Within rVV10, Li2ReBr4Cl2 (space group P-1, No. 2) (remark: not the ground state) is found to have a heat of formation of -1.21 eV per atom.
Within AM05, Ru2PtCuAl2 (space group C2) is found to have a heat of formation of -0.35 eV per atom.
ordered Hf0.75Ti0.25Zn (space group Im-3m, No. 229) was studied in RPA@PBEsol (remark: doubtful: it includes the strain energy of another functional's geometry), where its heat of formation equals -0.17 eV per atom.
HfTa3Ga4Sb4 (space group I4mm, No. 107) was studied in DFT (PBEsol), where its heat of formation equals -0.24 eV per atom.
LaZnN (space group P42/mmc, No. 131) was studied in optB88-vdW (remark: doubtful: it includes the strain energy of another functional's geometry), where its heat of formation equals -0.67 eV per atom.
PbGe2Te3 (space group Cm, No. 8) was studied in r2SCAN meta-GGA, where its heat of formation equals -0.17 eV per atom.
TiCd2Sn (space group P4/mmm, No. 123) was studied in PET-OMAD-S (machine-learned potential), where its heat of formation equals -0.13 eV per atom.
NaKPdC2 (space group P3m1, No. 156) was studied in DFT-LDA, where its heat of formation equals 0.11 eV per atom.
ScYPtGa (space group Amm2, No. 38) was studied in r²SCAN+SOC, where its heat of formation equals -1.00 eV per atom.
Y3InN (space group Pm-3m, No. 221) was studied in MACE-MPA-0 (machine-learned potential), where its heat of formation equals -1.04 eV per atom.
Within rMS-RPBEl, ordered SrHg2Al0.5In0.5Si (space group C2, No. 5) is found to have a heat of formation of -0.28 eV per atom.
Within DFT (PBEsol), ordered Hg0.25Zn0.75Te (space group Pmm2, No. 25) is found to have a heat of formation of -0.33 eV per atom.